First-principles data

Pb3Cd4Te5F4 (#115); r2SCAN+rVV10; formation energy from the elements -1.25 eV atom⁻¹
Na2TiMn2As2O2 (#139); r²SCAN; formation energy from the elements -1.54 eV atom⁻¹
Hf2Nb4SnC2P3 (#187); r²SCAN; formation energy from the elements -0.95 eV atom⁻¹
BeZn2P2 (#122); r²SCAN; formation energy from the elements -0.24 eV atom⁻¹
ZnSbP (#76); r²SCAN; formation energy from the elements -0.12 eV atom⁻¹
RbMg13 (#226); r²SCAN; formation energy from the elements 0.04 eV atom⁻¹
Ca4Ge3Si (Pmm2); r²SCAN; formation energy from the elements -0.72 eV atom⁻¹
Hg5Al2Te8 (I-4m2); r2SCAN+rVV10; formation energy from the elements -0.29 eV atom⁻¹
boron carbide (B4C) (#11); r2SCAN+rVV10; formation energy from the elements -0.13 eV atom⁻¹ [expt.: B4C (R-3m): formation enthalpy = -71.1 kJ/mol (298.15 K)]
ScZr2Bi (P4/mmm); r2SCAN+rVV10; formation energy from the elements -0.32 eV atom⁻¹
Sc4Cu2O (#139); r²SCAN; formation energy from the elements -0.99 eV atom⁻¹
HoCoNi2Be2 (#65); r²SCAN; formation energy from the elements -0.38 eV atom⁻¹
Sc2B2O (#38); r²SCAN; formation energy from the elements -1.56 eV atom⁻¹
Zr3In5Te2 (#139); r²SCAN; formation energy from the elements -0.54 eV atom⁻¹
Mg2HfN2 (#164); vdW-DF-cx; formation energy from the elements -1.21 eV atom⁻¹
Hf2GaN (#194); r²SCAN; formation energy from the elements -1.22 eV atom⁻¹
MnFe3Co2Rh2 (#224); r²SCAN; formation energy from the elements -0.24 eV atom⁻¹
Sc6GaBi (#123); r2SCAN+rVV10; formation energy from the elements -0.40 eV atom⁻¹
LiSi2N3 (#169); r²SCAN; formation energy from the elements -1.26 eV atom⁻¹
DyB2C (#135); r²SCAN; formation energy from the elements -0.63 eV atom⁻¹
Ba5Sb3Br (#193); r2SCAN+rVV10; formation energy from the elements -1.58 eV atom⁻¹
niobium phosphide (NbP) (#187); r²SCAN; formation energy from the elements -1.10 eV atom⁻¹
Bi2ReO6 (#139); r²SCAN; formation energy from the elements -1.53 eV atom⁻¹
ditantalum nitride (Ta2N) (#164), no spin; r²SCAN; formation energy from the elements -0.91 eV atom⁻¹ [expt.: Ta2N (phase not stated): formation enthalpy = -0.942 eV/atom (298 K)]
MgTi2N2 (P-3m1); vdW-DF-cx; formation energy from the elements -1.06 eV atom⁻¹
Na2FeAlO4 (#76); r2SCANh; formation energy from the elements -2.33 eV atom⁻¹
Mn4Fe10AlB4 (#115); r²SCAN; formation energy from the elements -0.17 eV atom⁻¹
Ti3Mo5C3 (#123); r²SCAN; formation energy from the elements -0.46 eV atom⁻¹
Mg2Ru2Si (#15); r²SCAN; formation energy from the elements -0.20 eV atom⁻¹
NiTa3N2 (#187); PBEsol; formation energy from the elements -0.75 eV atom⁻¹
Ti4Ta9V5Ge6C12 (#156); r²SCAN; formation energy from the elements -0.68 eV atom⁻¹
Fe8Co5B2 (#141); r²SCAN; formation energy from the elements -0.22 eV atom⁻¹